{"compound": "interstitial H in amorphous In-Ga-O with an In/Ga atomic ratio of 3/1", "system": "structure 2, 180 atoms per cell", "method": "DD-PBE0", "remark": "a learned potential made the glass; not checked against measurements", "transition level below conduction band (+1/-1, between each charge's most stable site, counting only the hydride at -1) [eV]": -0.83, "transition level below conduction band (+1/-1, between each charge's most stable site) [eV]": -0.54}
{"compound": "single N-for-O substitution in an amorphous oxide with cation composition In:Ga:Zn = 2:1:2", "system": "O site with Ga–O = 1.90 Å and Zn–O = 2.05, 2.05, 2.05 Å before defect formation", "method": "hybrid DFT (HSE06)", "remark": "a learned potential made the glass; not checked against measurements, and a related check on crystals missed; a single hole may be bound too weakly; one site in one model", "transition level below conduction band (+1/0) [eV]": -0.43, "transition level below conduction band (0/-1) [eV]": 0.61, "transition level above valence band (+1/0) [eV]": 2.69, "transition level above valence band (0/-1) [eV]": 1.65}
{"compound": "one N atom replacing one O atom in amorphous In-Zn oxide (In:Zn atomic ratio 1:5)", "system": "at an O site with original Zn–O bond lengths of 1.96, 1.99, 2.01 and 2.09 Å", "method": "DFT (r2SCAN)", "remark": "a learned potential made the glass; not checked against measurements, and a related check on crystals missed; a single hole may be bound too weakly; one site in one model", "transition level below conduction band (+1/0) [eV]": 0.39, "transition level below conduction band (0/-1) [eV]": 0.26, "transition level above valence band (+1/0) [eV]": 0.60, "transition level above valence band (0/-1) [eV]": 0.74}
{"compound": "interstitial O in amorphous In-Ga-O with an In/Ga atomic ratio of 1/2", "system": "at a site where it rests at charge 0 as a peroxide ion, with O bonded to Ga at 1.95 Å, In at 2.31 Å, In at 2.54 Å, and O bonded to In at 2.19 Å, In at 2.22 Å, In at 2.49 Å", "method": "hybrid DFT (HSE06)", "remark": "a learned potential made the glass; not checked against measurements, and a related check on crystals missed; a single hole may be bound too weakly; one site in one model", "transition level below conduction band (0/-1) [eV]": 1.48, "transition level below conduction band (-1/-2) [eV]": 1.34, "transition level above valence band (0/-1) [eV]": 1.41, "transition level above valence band (-1/-2) [eV]": 1.55}
{"compound": "fluorine substituting for oxygen in amorphous InGaZnO4", "system": "parent site O, CN = 3: Ga (1.82 Å), In (2.10 Å), In (2.11 Å)", "method": "HISS", "remark": "a learned potential made the glass; not checked against measurements; one site in one model; includes a lasting rearrangement of the glass", "transition level below conduction band (+1/-1) [eV]": -0.65}
{"compound": "interstitial O in amorphous Ga-Zn-O with an Ga/Zn atomic ratio of 2/1", "system": "where at net charge 0 the defect is a peroxide dumbbell, its two O ends bound to Ga at 2.06/2.22 Å and 1.95/2.08 Å respectively", "method": "HSE06 (relaxed in HSE06)", "remark": "a learned potential made the glass; not checked against measurements, and a related check on crystals missed; the RPA puts such levels lower in energy; one site in one model", "transition level below conduction band (0/-2) [eV]": 1.43}
{"compound": "V_O in a-In-Ga-Zn-O (In:Ga:Zn = 4:2:3)", "system": "structure 1, 168 atoms per cell", "method": "DFT (r2SCAN)", "remark": "a learned potential made the glass; not checked against measurements; the RPA puts such levels lower in energy; corrected for the glass's own relaxation", "transition level below conduction band (+2/0, between each charge's most stable site) [eV]": -0.51}
{"compound": "amorphous In2O3 with an O vacancy", "system": "average of 12 O sites with 4 nearest-neighbor In", "method": "hybrid DFT (HSE06)", "remark": "a learned potential made the glass; not checked against measurements; the RPA puts such levels lower in energy; leaves out sites that trap nothing; some of its traps are shallow in r2SCAN, and may ionise in a larger cell", "transition level below conduction band (+2/0, with both charges kept at one site) [eV]": -0.43}
{"compound": "one F atom replacing one O atom in amorphous In-Ga oxide (In:Ga atomic ratio 2:1)", "system": "O site originally coordinated by two Ga at 1.92 and 1.94 Å and one In at 2.06 Å", "method": "HISS", "remark": "a learned potential made the glass; not checked against measurements; one site in one model; includes a lasting rearrangement of the glass", "transition level below conduction band (+1/-1) [eV]": -0.98}
{"compound": "interstitial O2 molecule in amorphous In-Ga-Zn oxide (In:Ga:Zn = 10:1:1)", "system": "site: beside a void, species at charge 0: triplet O2, metal bonds: Zn at 2.32 Å for one O, none for the other O", "method": "HSE06 (relaxed in HSE06)", "remark": "a learned potential made the glass; not checked against measurements, and a related check on crystals missed; one site in one model", "transition level below conduction band (0/-2) [eV]": 0.17}
{"compound": "one N atom replacing one O atom in amorphous In-Zn oxide (In:Zn atomic ratio 1:3)", "system": "O site, originally CN = 4 with r(Zn–O) = 1.92, 2.15 Å and r(In–O) = 2.17, 2.43 Å", "method": "HISS", "remark": "a learned potential made the glass; not checked against measurements, and a related check on crystals missed; one site in one model; includes a lasting rearrangement of the glass", "transition level below conduction band (+1/-1) [eV]": 1.08, "transition level above valence band (+1/-1) [eV]": 1.87}
{"compound": "one N atom replacing one O atom in amorphous In-Zn oxide (In:Zn atomic ratio 2:1)", "system": "at an O site with original In–O bond lengths of 2.07, 2.15, 2.23 and 2.52 Å", "method": "HISS", "remark": "a learned potential made the glass; not checked against measurements, and a related check on crystals missed; a single hole may be bound too weakly; one site in one model", "transition level below conduction band (+1/0) [eV]": 0.48, "transition level below conduction band (0/-1) [eV]": 0.75, "transition level above valence band (+1/0) [eV]": 2.38, "transition level above valence band (0/-1) [eV]": 2.12}
{"compound": "a-In-Ga-Zn-O (In:Ga:Zn = 1:2:1) containing an O_i defect", "system": "site relaxing to a peroxide at q = 0, with O–Ga = 1.97 Å and O–Zn = 2.06 Å on one O, O–In = 2.15 and 2.16 Å on the other", "method": "HSE06 (relaxed in HSE06)", "remark": "a learned potential made the glass; not checked against measurements, and a related check on crystals missed; the RPA puts such levels lower in energy; one site in one model", "transition level below conduction band (0/-2) [eV]": 0.85}
{"compound": "an interstitial O2 molecule in amorphous In-Zn oxide (In:Zn = 5:1)", "system": "at a site beside a void where it rests at charge 0 as a triplet O2 molecule, with O bonded to no metal, and O bonded to no metal", "method": "DD-PBE0", "remark": "a learned potential made the glass; not checked against measurements, and a related check on crystals missed; one site in one model", "transition level below conduction band (0/-2) [eV]": 0.74}
{"compound": "V_O in a-In-Ga-Zn-O (In:Ga:Zn = 1:3:2)", "system": "structure 2, 168 atoms per cell", "method": "HISS", "remark": "a learned potential made the glass; not checked against measurements; corrected for the glass's own relaxation", "transition level below conduction band (+2/0, between each charge's most stable site) [eV]": 0.24}
{"compound": "single Cl-for-O substitution in an amorphous oxide with cation composition In:Ga:Zn = 3:2:1", "system": "first coordination shell of the O site before defect formation: Ga 1.88 Å, Zn 1.98 Å, In 2.36 Å, In 2.58 Å", "method": "DD-PBE0", "remark": "a learned potential made the glass; not checked against measurements; one site in one model; includes a lasting rearrangement of the glass", "transition level below conduction band (+1/-1) [eV]": -0.46}
{"compound": "one F atom replacing one O atom in amorphous Ga-Zn oxide (Ga:Zn atomic ratio 5:1)", "system": "at the oxygen site whose three bonds to gallium measured 1.83, 1.84 and 1.92 Å before defect formation", "method": "HISS", "remark": "a learned potential made the glass; not checked against measurements; one site in one model; the ion has left its site, so it's more like an interstitial near a neutral vacancy", "transition level below conduction band (+1/-1) [eV]": 0.61}
{"compound": "interstitial H in amorphous In-Ga-Zn oxide (In:Ga:Zn = 2:1:3)", "system": "162-atom sample no. 5", "method": "DFT (r2SCAN)", "remark": "a learned potential made the glass; not checked against measurements; the RPA puts such levels lower in energy; the trap may ionise in a larger cell", "transition level below conduction band (+1/-1, between each charge's most stable site) [eV]": -0.99}
{"compound": "interstitial O in amorphous Ga-Zn-O with an Ga/Zn atomic ratio of 1/5", "system": "at a site where it rests at charge 0 as a peroxide ion, with O bonded to Ga at 1.93 Å, Zn at 2.03 Å, Zn at 2.18 Å, and O bonded to Zn at 2.07 Å, Ga at 2.25 Å", "method": "HSE06 (relaxed in HSE06)", "remark": "a learned potential made the glass; not checked against measurements, and a related check on crystals missed; one site in one model", "transition level below conduction band (0/-1) [eV]": 1.21, "transition level below conduction band (-1/-2) [eV]": 1.26, "transition level above valence band (0/-2) [eV]": 1.31, "transition level above valence band (0/-1) [eV]": 1.33, "transition level above valence band (-1/-2) [eV]": 1.28}
{"compound": "CO on N's site in free-standing monolayer h-BN", "method": "dielectric-dependent range-separated hybrid r²SCAN", "remark": "the conduction band edge is a weakly bound state; such values missed their lab check", "transition level below conduction band (+1/0) [eV]": 6.48, "transition level below conduction band (0/-1) [eV]": 3.19}
{"compound": "single Cl-for-O substitution in an amorphous oxide with cation composition In:Ga:Zn = 1:1:4", "system": "O site, originally CN = 4 with r(Zn–O) = 1.97, 1.97 Å and r(In–O) = 2.08, 2.48 Å", "method": "hybrid DFT (HSE06)", "remark": "a learned potential made the glass; not checked against measurements; one site in one model; includes a lasting rearrangement of the glass", "transition level below conduction band (+1/-1) [eV]": -1.03}
{"compound": "interstitial O2 in amorphous In-Ga-O (In:Ga = 1:1)", "system": "average over sites adjacent to voids", "method": "DD-PBE0", "remark": "a learned potential made the glass; not checked against measurements, and a related check on crystals missed", "transition level below conduction band (0/-2) [eV]": 0.98, "transition level below conduction band (0/-1) [eV]": 1.08, "transition level below conduction band (-1/-2) [eV]": 0.87}
{"compound": "single N-for-O substitution in an amorphous oxide with cation composition In:Ga:Zn = 2:2:1", "system": "parent site O, CN = 3: Ga (1.86 Å), In (2.09 Å), In (2.23 Å)", "method": "HISS", "remark": "a learned potential made the glass; not checked against measurements, and a related check on crystals missed; one site in one model; includes a lasting rearrangement of the glass", "transition level below conduction band (+1/-1) [eV]": 1.35, "transition level above valence band (+1/-1) [eV]": 2.30}
{"compound": "single N-for-O substitution in an amorphous oxide with cation composition In:Ga:Zn = 2:1:1", "system": "O site originally coordinated by two Ga at 1.83 and 1.88 Å and one In at 2.12 Å", "method": "HISS", "remark": "a learned potential made the glass; not checked against measurements, and a related check on crystals missed; a single hole may be bound too weakly; one site in one model", "transition level below conduction band (+1/0) [eV]": 1.16, "transition level below conduction band (0/-1) [eV]": 0.98, "transition level above valence band (+1/0) [eV]": 2.07, "transition level above valence band (0/-1) [eV]": 2.25}